Simulation summary

Nb4AuC2S in P-6m2 by PBEsol → density of states within about 0.2 eV of the Fermi level 0.384 states/eV per atom, shear modulus (Hill average) 101.9 GPa, Young's modulus (Hill average) 264.5 GPa, elastic constant C11 347.8 GPa, elastic constant C12 109.5 GPa, elastic constant C13 180.3 GPa
tetragonal WZnAl2 in I4/mmm by r²SCAN+SOC → density of states within about 0.2 eV of the Fermi level 0.067 states/eV per atom